Compound; Space group; Case; Theory; Calculated band gap [eV]
Heusler Co2FeSi; -; -; hybrid DFT (HSE06); 0.00
InScZnO4; R3m; ε_biax = +2% in the (0001) plane; hybrid DFT (HSE06); 3.31
CH4N2Se; Pmc21; under 1 GPa; DD-r²SCANH; 5.25
TiZrVTe6; Cm; +1.6% (001) biaxial strain, out-of-plane dimension fixed; DFT (r2SCAN); 0.00